Computed values

PtRh<sub>2</sub>Cd [Cmmm] was studied in HSE06 (remark: without LO-TO splitting), where its highest zone-center phonon frequency equals 241 cm-1.
LiAlSe2 [R-3m, no. 166] was studied in BEEF-vdW (remark: without LO-TO splitting), where its highest zone-center phonon frequency equals 394 cm-1.
Within SG4, In5GaP4Sb2 [C222] (-0.5% uniaxial strain along [010]) (remark: without LO-TO splitting) is found to have a highest zone-center phonon frequency of 324 cm-1.
InGaTe<sub>3</sub> [Cmc2<sub>1</sub>] (+3% uniaxial deformation along [100]) was studied in r2SCAN+D3(BJ) (remark: without LO-TO splitting), where its highest zone-center phonon frequency equals 231 cm-1.